First-principles data

Formula & System & Theory & Remark & Instantaneous penetration depth of the projectile at 0.8 fs [Å] & Instantaneous penetration depth of the projectile at 5 fs [Å] & Instantaneous penetration depth of the projectile at 9.3 fs [Å] & Instantaneous penetration depth of the projectile at 13.9 fs [Å] & Instantaneous penetration depth of the projectile at 16.3 fs [Å] & Instantaneous penetration depth of the projectile at 20.5 fs [Å] \\
\hline
Cl/Si(100)-(2×1) (two Cl per dimer, one on each atom) & one impact of a neutral 25 eV Ne atom, normal incidence, aimed 0.1 Å from the highest Si atom, on a line passing 0.75 Å from an Cl 1.9 Å above the top and 0.10 Å from an Si at the top, slab at 0 K, depths below the host's highest atom, negative above it & r²SCAN molecular dynamics & one trajectory, not a mean & -5.06 & -4.41 & -3.76 & -3.13 & -2.89 & -2.63 \\